{"formula": "Re2Nb2S7Te", "sg": "Pm, #6", "xc": "HSE06+D3", "a-axis length [Å]": 5.526, "unit-cell edge length b [Å]": 3.204, "unit-cell parameter c [Å]": 12.89, "density [g/cm^3]": 6.625, "nearest-neighbor distance averaged over all atoms [Å]": 2.407, "cell angle beta (conventional cell) [degrees]": 90.23}